| crystal | symmetry | system | theory | remark | result |
|---|---|---|---|---|---|
| gaseous GaMe2(GeH3)⁻ | - | doublet, anion of: (germyl)dimethylgallium | ωB97X-D3(BJ) | - | q_Hirshfeld(Ga) 0.03 e; q_Hirshfeld per Me ligand -0.31 e; Hirshfeld charge on the germyl ligand -0.40 e; Hirshfeld ρ_s(Ga) 0.69; spin population (Hirshfeld) of each Me ligand 0.08; Hirshfeld spin population on the germyl ligand 0.15 |
| OsAl | Pm-3m | N trapped at a vacancy of Os, N next to 2 Al and 3 Os, including the vacancy's formation, N taken from N2 gas, removed Os referred to the pure element | RPBE on rescaled r2SCAN geometries | not checked against measurements | energy of solution ΔE_sol (ZPE not included) 2.18 eV; zero-point-corrected dissolution energy (zero-point term from r²SCAN) 2.21 eV |
| sphalerite-type GaN with Yb occupying 8.33% of the cation sublattice | - | zero stress, one Ga44Yb4N48 special quasirandom structure (SQS) | r2SCAN+rVV10 | - | Bader charge of Ga (average) 1.64 e; Bader charge of Yb (average) 1.92 e; Bader charge of N (average) -1.66 e |
| gas-phase reaction Si(OH)(OtBu)3 → Si(OH)2(OtBu)2 + Me2C=CH2 | - | - | transition-state theory on PBE0-D3(BJ) | not checked against measurements | log10[k∞(200 °C)/s⁻¹] -11.1; log10[k∞(300 °C)/s⁻¹] -6.7; log10[k∞(400 °C)/s⁻¹] -3.7 |
| Ru(0001) (clean surface) | - | reaction SiMe3Cl → C3H8ClSi* + H* (by C-H scission; SiMe3Cl = chlorotrimethylsilane), 1.01 nm² supercell, gas pressure 10 Pa | transition-state theory on rev-vdW-DF2//r2SCAN+rVV10 | this method missed its lab check on sticking probabilities | Arrhenius parameter E_a for the rate constant from the adsorbed state at 250 °C 0.45 eV; decadic logarithm of the rate coefficient in s⁻¹ for reaction out of the adsorbed state at 250 °C 8.0; log10(k_−1/s⁻¹) for the reverse step at 250 °C 2.6; log10 γ (γ = reaction probability per collision) at 250 °C -2.2 |
| gaseous ZrClI | - | name: chloroiodozirconium | B2GP-PLYP-D3(BJ)//ωB97X-D3(BJ) | the singlet is spin-contaminated, so the true gap is probably about twice this | E(singlet) − E(triplet) 0.16 eV |
| pair of neutral Cs and Hg atoms in vacuum | - | most stable electronic state found within the spin-unrestricted approach | scalar-relativistic MP2 | unlike r2SCAN's | number of unpaired electrons (n_α − n_β) at r = 0.7 Å 1 |
| TaN | P-6m2 | randomly placed H atoms on N sites, 5.9 per 100 lattice sites, or 12% of the N sites | r2SCAN on PBEsol geometries | - | g(E_F), electronic density of states per atom at the Fermi level 0.21 states/(eV atom) |